{"compound": "tetragonal Pd4As", "space_group": "No. 114", "method": "r²SCAN+SOC", "remark": "doubtful: it includes the strain energy of another functional's geometry", "formation enthalpy [eV/atom]": -0.30}
{"compound": "tetragonal AuAg4Zn4 (110)", "space_group": "No. 139", "system": "18.6 Å film", "method": "AM05", "mean density of states in a window of roughly ±0.2 eV centred on EF [states/eV per atom]": 0.288}
{"compound": "monoclinic NbMoAs4", "space_group": "No. 10", "method": "GGA-PBEsol", "mean density of states in a window of roughly ±0.4 eV centred on EF [states/eV per atom]": 0.362}
{"compound": "orthorhombic In2PSb (110)", "space_group": "No. 38", "system": "3.6 Å film", "method": "GGA-PBEsol", "workfunction [eV]": 4.52}
{"compound": "B2 TiRu", "space_group": "No. 221", "system": "niobium atom occupying a ruthenium lattice site, 12.5% Nb", "method": "r²SCAN", "unit-cell edge length a [angstrom]": 3.087, "avg. dopant–NN distance (8 neighbors) [angstrom]": 2.694, "volume change per atom [%]": 1.988}
{"compound": "orthorhombic Ni3B (100)", "space_group": "No. 63", "system": "5.4 Å film", "method": "LDA", "mean density of states in a window of roughly ±0.2 eV centred on EF [states/eV per atom]": 0.950}
{"compound": "rhombohedral V3Mo2", "space_group": "No. 166", "method": "HSE06", "mean density of states in a window of roughly ±0.2 eV centred on EF [states/eV per atom]": 0.654}
{"compound": "Ba2SrPt7B2", "space_group": "C2/m", "method": "BEEF-vdW", "mean density of states in a window of roughly ±0.4 eV centred on EF [states/eV per atom]": 0.253}
{"compound": "monoclinic InGaAl3N5", "space_group": "No. 8", "method": "LDA", "theoretical largest energy gap near the Fermi level [eV]": 1.992, "theoretical energy of the lowest unoccupied state relative to the highest occupied state [eV]": 1.992}
{"compound": "monoclinic Ba3TcO6", "space_group": "No. 12", "method": "MACE-MPA-0 (machine-learned potential)", "lowest Γ-point phonon frequency excluding acoustic modes (imaginary reported as negative) [cm^-1]": 59.96}
{"compound": "Cd2HgZnTe4", "space_group": "Pm", "system": "neutral Te vacancy (next to 3 Cd and 1 Zn), 32-atom cell, from the pure elements", "method": "HSE06", "remark": "doubtful: it includes the strain energy of another functional's geometry", "ΔEf [eV]": 2.79}
{"compound": "tetragonal Ni5InTe", "space_group": "No. 123", "system": "neutral missing indium atom, 28-atom cell", "method": "PBEsol+DMFT", "largest local d moment surviving at long times in the paramagnet [μB]": 0.124, "max. instantaneous d moment [μB]": 1.008}
{"compound": "tetragonal Ta3In (110)", "space_group": "No. 123", "system": "7.2 Å film", "method": "r²SCAN", "γ_surf [J m-2]": 2.10}
{"compound": "orthorhombic CdHg2S3 (100)", "space_group": "No. 44", "system": "10.4 Å film", "method": "MS-B86bl", "remark": "doubtful: it includes the strain energy of another functional's geometry", "γ_surf [J m-2]": 0.15}
{"compound": "tetragonal Al3P2As", "space_group": "No. 115", "system": "lead atom occupying an aluminum lattice site (site 4 of 4), 1 in 24", "method": "LDA", "theoretical largest energy gap near the Fermi level [eV]": 0.817, "theoretical energy of the lowest unoccupied state relative to the highest occupied state [eV]": 0.000}
{"compound": "W5Mo", "space_group": "C2/m", "system": "(100) surface, 18.9 Å film", "method": "GGA-PBEsol", "remark": "doubtful: this method may have relaxed the cell to another structure than the given one", "γ_surf [J m-2]": 4.35}
{"compound": "trigonal RbLiRuF6 (11-20)", "space_group": "No. 149", "system": "5.3 Å film", "method": "GGA-PBEsol", "remark": "doubtful", "CBM depth below vacuum [eV]": 5.86}
{"compound": "monoclinic BaYF5", "space_group": "No. 15", "system": "cadmium atom occupying an yttrium lattice site, 1 in 4", "method": "EV93", "theoretical largest energy gap near the Fermi level [eV]": 7.074, "theoretical energy of the lowest unoccupied state relative to the highest occupied state [eV]": 0.000}
{"compound": "Ti6NO", "space_group": "R-3", "system": "F substituting for O, 1 in 4", "method": "optPBE-vdW", "remark": "doubtful: it includes the strain energy of another functional's geometry", "substitution energy E_sub [eV]": 2.18}
{"compound": "Ti4Ru", "space_group": "R-3m", "system": "(10-10) surface, 8.9 Å film", "method": "GGA-PBEsol", "workfunction [eV]": 3.56}
{"compound": "Au14AgAl", "space_group": "P4/mmm", "system": "neutral Au vacancy (site 1 of 5), 32-atom cell, from the pure elements", "method": "GGA-PBEsol", "ΔEf [eV]": 0.64}
{"compound": "InGaTe2", "system": "lead atom occupying an indium lattice site in a sheet, 1 in 9", "method": "r²SCAN+rVV10", "theoretical largest energy gap near the Fermi level [eV]": 0.854, "theoretical energy of the lowest unoccupied state relative to the highest occupied state [eV]": 0.262}
{"compound": "hexagonal Sc6CuTeSe", "space_group": "No. 174", "method": "LDA", "mean density of states in a window of roughly ±0.4 eV centred on EF [states/eV per atom]": 1.185}
{"compound": "trigonal Ca2PdAu3In2", "space_group": "No. 156", "system": "neutral missing gold atom (next to 3 Au, 4 Ca, 3 In and 1 Pd), 32-atom cell, from the pure elements", "method": "rMS-RPBEl", "remark": "doubtful: it includes the strain energy of another functional's geometry", "ΔEf [eV]": 0.95}